First-principles data

Formula; Symmetry; System; Theory; Remark; Result
a-InGaO (In:Ga = 1:2); -; "Ga atom (with a share of the trapped electrons; neighbours O at 1.92, 1.94, 2.00 and 2.04 Å; nearest metal Ga at 2.49 Å; 3.25 Å from the defect) at interstitial H (charge -1; as a hydroxyl; nearest metals Ga at 2.4 Å, In at 2.6 Å, Ga at 2.7 Å, Ga at 2.8 Å and Ga at 3.1 Å)"; LAK ΔSCF on r2SCAN geometries; "not checked against measurements; a learned potential made the glass; metals trap two of the electrons, and in HSE06 such forms are almost never as stable as charge +1; includes a lasting rearrangement of the glass; without the cell's charged background, about 0.2 eV higher per unit of positive charge"; core-level Ga 2p binding-energy shift (relative to its element's mean in the defect-free film) -0.24 eV
4H-SiC; -; O-Cl pair (Oᵢ–Cl_C), 4H polytype, charge 0, Cs symmetry, local vibrational mode: the only one found about its light atoms; r2SCAN; -; isotope shift of the harmonic wavenumber (¹⁸O in place of ¹⁶O at the defect's O) -23.9 cm-1
H–Si(100)(2×1) with one Si–H bond per dimer atom; -; intact adsorbed OH, adsorbate coverage of 0.85 per nm²; r2SCAN on r2SCAN+rVV10 geometries; a bond of the surface opens; shift of the vacuum level by the adsorbate (relative to the adsorbate-free surface) -0.18 eV
a-InZnO (In:Zn = 2:1); -; "O atom (bonded to 1 In and 2 Zn; to 2 In and 2 Zn without the defect; 2.91 Å from the defect) at an O vacancy (charge +2; the missing O was bonded to 3 In; nearest metals In at 2.0 Å, In at 2.3 Å, Zn at 3.3 Å, In at 3.3 Å and In at 3.6 Å)"; HSE06 on r2SCAN geometries; "such values missed their lab check; a learned potential made the glass; the structure isn't a minimum in HSE06; includes a lasting rearrangement of the glass"; quadrupole coupling C_Q of ¹⁷O 4.82 MHz
Ge(100)-2×1 fully covered by H-Ge-Ge-H dimers; -; recoil ejection of Ge from the surface, Ge given 10.96 eV along the outward surface normal, 4 Ge-Ge bonds to the rest of the surface, Δz = 2.72 Å below the highest atom, 1.28 nm² cell, 0 K, single run; r2SCAN molecular dynamics; -; rise of the Ge (at 268.82 fs) 6.52 Å
cubic Y₂O₃; Ia-3, No. 206; vacancy-Zr pair (v_O–Zr_Y), most favourable atomic arrangement for each defect charge; DD-r2SCAN; not checked against measurements; "lowest principal value of the elastic dipole (positive if it expands the crystal) (charge +1, Fermi level at the valence band top) -7.1 eV; middle principal value of the elastic dipole (positive if it expands the crystal) (charge +1, Fermi level at the valence band top) -5.6 eV; highest principal value of the elastic dipole (positive if it expands the crystal) (charge +1, Fermi level at the valence band top) -3.8 eV"
TS of the W(CH₂)(CH₃)₅ + OH abstraction channel in the gas-phase reaction of O atoms with W(CH₃)₆; -; reaction path with spin multiplicity 3; ωB97X-V; -; "magnitude of the imaginary frequency 847 cm-1; total Hirshfeld charge on the first reactant's atoms 0.12 e; net spin population on the first reactant's atoms 0.49"
InGaZnO₄; P2/m, No. 10; missing O atom, Ga and Zn ordered in rows, charge +1, spin 1/2, on the O site with 3 In and 1 Zn at a mean 2.12 Å, about Cs symmetry, nucleus: Zn with 4 O at 1.92 to 2.15 Å, 3.78 Å from the atom with the most spin; HSE06; "this charge is never the stable one; the isotropic part lacks core polarization"; "principal ⁶⁷Zn hyperfine value (smallest in size) 10.3 MHz; principal ⁶⁷Zn hyperfine value (middle in size) 10.6 MHz; principal ⁶⁷Zn hyperfine value (largest in size) 17.0 MHz"
As on Ga's site near the interface of HfO2 on GaAs(110); -; 1.1 Å into the GaAs from interface 2, the lower (110) face of GaAs against HfO2, at a site bonded to 3 As + 1 O, Fermi level at the VBM of GaAs, against grey As and α-Ga; HSE06; "one site in one model; includes a wider rearrangement of the stack; the defect moves or rebonds away from this site; not converged with the cell's size; a hybrid's energy for a metal is a doubtful reference; not checked against measurements"; "formation energy (charge -2) 4.00 eV; formation energy (charge -3) 5.46 eV; formation energy (charge -4) 6.91 eV"
a-GaZnO (Ga:Zn = 2:1); -; O atom (bonded to 2 Ga and 1 Zn at 1.81 to 1.97 Å), quenched structure 5, no defects; HSE06 on r2SCAN geometries; "such values missed their lab check; a learned potential made the glass"; quadrupole coupling C_Q of ¹⁷O 5.66 MHz
amorphous 1:3:6 indium-gallium-zinc oxide; -; "O atom (bonded to 2 In and 2 Zn; 2.78 Å from the defect) at an O vacancy holding two H (charge +2; as one H on metal and a hydroxyl; the missing O was bonded to 3 In and 1 Zn; nearest metals In at 2.2 Å, In at 2.4 Å, Zn at 2.5 Å, In at 3.1 Å and In at 3.2 Å)"; r2SCAN; "not checked against measurements; a learned potential made the glass; without the cell's charged background, about 0.2 eV higher per unit of positive charge; with the core hole its sign may differ"; "initial-state O 1s binding-energy shift (relative to its element's mean in the defect-free film) -0.09 eV; initial-state O 1s binding-energy shift (relative to the same atom without the defect) 0.18 eV"
Ge at the Cu(111)/TaN(0001) coincidence interface with N-terminated WC-type TaN; -; on the highest-compression Cu site, 1 solute per 0.66 nm², 4:3 surface-cell ratio, 30° in-plane rotation, TaN under -0.6% and -0.6% strain; r2SCAN; "not checked against measurements; an idealized interface, with no sites tried inside the TaN"; segregation energy from a substitutional site in bulk Cu (negative if bound) -0.02 eV
Pd₂Si; P-62m, No. 189; structure type Fe₂P, shear plane (11-20), shear direction [0001], other σij = 0; RPBE; the same calculation in r2SCAN missed its lab check; ideal shear strength (first peak of the true stress) 10.8 GPa
HfSiO4; I41/amd; Si on Hf's site next to interstitial H, charge 0, spin 1/2, about C1 symmetry, nucleus: O with 2 Si at 1.66 to 1.68 Å and 1 Hf at 2.31 Å, 1.68 Å from the atom with the most spin; DD-PBE0 on HSE06 geometries; this charge is never the stable one; "isotropic ¹⁷O hyperfine coupling a -50.6 MHz; axial ¹⁷O hyperfine coupling b (A∥ = a + 2b) -7.15 MHz; quadrupole coupling eQVzz/h of ¹⁷O -5.04 MHz; net spin on the atom (in its Voronoi cell) 0.041 electrons"
vacancy-compensated Eu-doped Hf₀.₅Zr₀.₅O₂ in the antipolar Pbca structure, 6.25% Eu on cation sites, 1.56% V_O on O sites; -; fully relaxed, single Hf₁₅Zr₁₅Eu₂O₆₃ SQS; r2SCAN; not checked against measurements; "shortest edge of the pseudocubic cell 5.048 Å; middle edge of the pseudocubic cell 5.114 Å; longest edge of the pseudocubic cell 5.269 Å"
amorphous In-Ga oxide (In:Ga = 1:5); -; O atom (bonded to 1 In and 2 Ga at 1.81 to 2.20 Å), defect-free, quenched sample 8; HSE06 on r2SCAN geometries; "such values missed their lab check; a learned potential made the glass"; quadrupole coupling C_Q of ¹⁷O 5.21 MHz